First-principles data

PdLa4Se3 (P2/c)
functional: r²SCAN+rVV10
mean Bader charge on lanthanum atoms: 1.55 e
mean Bader charge on palladium atoms: -1.76 e
mean Bader charge on selenium atoms: -1.48 e

La6PtN4 (Cmcm)
functional: r²SCAN
mean Bader charge on lanthanum atoms: 1.53 e
mean Bader charge on platinum atoms: -1.94 e
mean Bader charge on nitrogen atoms: -1.82 e

Rb2PdCl2F4 (I4/mmm)
functional: r²SCAN
mean Bader charge on rubidium atoms: 0.91 e
mean Bader charge on palladium atoms: 1.58 e
mean Bader charge on chlorine atoms: -0.43 e
mean Bader charge on fluorine atoms: -0.63 e

NpNaRbBr6 (P-31c)
functional: r²SCAN+U
mean Bader charge on rubidium atoms: 0.88 e
mean Bader charge on sodium atoms: 0.88 e
mean Bader charge on neptunium atoms: 2.20 e
mean Bader charge on bromine atoms: -0.66 e

PtHf3N (Cmcm)
functional: r²SCAN
mean Bader charge on hafnium atoms: 1.53 e
mean Bader charge on platinum atoms: -2.57 e
mean Bader charge on nitrogen atoms: -2.01 e

UPbBa2O6 (Fm-3m)
functional: r²SCAN
mean Bader charge on barium atoms: 1.64 e
mean Bader charge on lead atoms: 1.41 e
mean Bader charge on uranium atoms: 2.90 e
mean Bader charge on oxygen atoms: -1.26 e

Ac2NpN2Te2 (C2/m)
functional: r²SCAN+rVV10
mean Bader charge on actinium atoms: 2.01 e
mean Bader charge on neptunium atoms: 1.83 e
mean Bader charge on nitrogen atoms: -1.66 e
mean Bader charge on tellurium atoms: -1.25 e

HfAg3KS4 (P-43m)
functional: r²SCAN+rVV10
mean Bader charge on potassium atoms: 0.84 e
mean Bader charge on silver atoms: 0.35 e
mean Bader charge on hafnium atoms: 2.03 e
mean Bader charge on sulfur atoms: -0.98 e

La2ScTe2S2 (I4/mmm)
functional: r²SCAN+rVV10
mean Bader charge on lanthanum atoms: 1.78 e
mean Bader charge on scandium atoms: 1.67 e
mean Bader charge on tellurium atoms: -1.21 e
mean Bader charge on sulfur atoms: -1.40 e

Mn6VO12 (R-3)
functional: r²SCAN+U
mean Bader charge on manganese atoms: 1.88 e
mean Bader charge on vanadium atoms: 2.40 e
mean Bader charge on oxygen atoms: -1.14 e

Ni5Ti7Zr (Imm2)
functional: r²SCAN
mean Bader charge on zirconium atoms: 0.97 e
mean Bader charge on titanium atoms: 0.80 e
mean Bader charge on nickel atoms: -1.32 e

PuInSc2O8 (Cmmm)
functional: r²SCAN+U
mean Bader charge on scandium atoms: 2.13 e
mean Bader charge on indium atoms: 2.01 e
mean Bader charge on plutonium atoms: 2.80 e
mean Bader charge on oxygen atoms: -1.14 e

MoW2 (P-3m1)
functional: r²SCAN
mean Bader charge on tungsten atoms: -0.08 e
mean Bader charge on molybdenum atoms: 0.16 e

Al6LaCa2 (P6/mmm)
functional: r²SCAN
mean Bader charge on calcium atoms: 1.32 e
mean Bader charge on lanthanum atoms: 1.17 e
mean Bader charge on aluminum atoms: -0.64 e

Zn3Ni6Co (P21/m)
functional: r²SCAN
mean Bader charge on cobalt atoms: 0.14 e
mean Bader charge on nickel atoms: -0.15 e
mean Bader charge on zinc atoms: 0.25 e

VFe4Pd15 (P4/mmm)
functional: r²SCAN
mean Bader charge on vanadium atoms: 1.29 e
mean Bader charge on iron atoms: 0.84 e
mean Bader charge on palladium atoms: -0.31 e

Np2ONS (P3m1)
functional: r²SCAN
mean Bader charge on neptunium atoms: 2.09 e
mean Bader charge on oxygen atoms: -1.32 e
mean Bader charge on nitrogen atoms: -1.59 e
mean Bader charge on sulfur atoms: -1.27 e

KNa2RhF6 (P21/c)
functional: r²SCAN
mean Bader charge on potassium atoms: 0.90 e
mean Bader charge on sodium atoms: 0.91 e
mean Bader charge on rhodium atoms: 1.65 e
mean Bader charge on fluorine atoms: -0.73 e

MgRuSn (P4/nmm)
functional: r²SCAN
mean Bader charge on magnesium atoms: 1.57 e
mean Bader charge on ruthenium atoms: -1.14 e
mean Bader charge on tin atoms: -0.43 e

SiBr2F10 (P21/c)
functional: r²SCAN+rVV10
mean Bader charge on silicon atoms: 3.41 e
mean Bader charge on bromine atoms: 1.64 e
mean Bader charge on fluorine atoms: -0.67 e

mercury cobalt thiocyanate (I-4)
functional: r²SCAN
mean Bader charge on mercury atoms: 0.63 e
mean Bader charge on cobalt atoms: 1.43 e
mean Bader charge on carbon atoms: 0.59 e
mean Bader charge on nitrogen atoms: -1.41 e
mean Bader charge on sulfur atoms: 0.30 e

Co2Sr3O6 (C2/c)
functional: r²SCAN+U
mean Bader charge on strontium atoms: 1.58 e
mean Bader charge on cobalt atoms: 1.51 e
mean Bader charge on oxygen atoms: -1.29 e

Fe4Ni7Pd (P-1)
functional: r²SCAN
mean Bader charge on iron atoms: 0.39 e
mean Bader charge on nickel atoms: -0.16 e
mean Bader charge on palladium atoms: -0.48 e

C10H6Br4Cl2HgN2 (P-4b2)
functional: r²SCAN+rVV10
mean Bader charge on mercury atoms: 0.98 e
mean Bader charge on carbon atoms: 0.21 e
mean Bader charge on nitrogen atoms: -1.29 e
mean Bader charge on hydrogen atoms: 0.14 e
mean Bader charge on bromine atoms: -0.04 e
mean Bader charge on chlorine atoms: -0.60 e